formula  symmetry  functional  remark  energy of mixing from La5AgS8 and In5AgS8 in the F-43m structure [meV/atom]
La4InAgS8  F-43m  LDA  doubtful: it includes the strain energy of another functional's geometry  19.23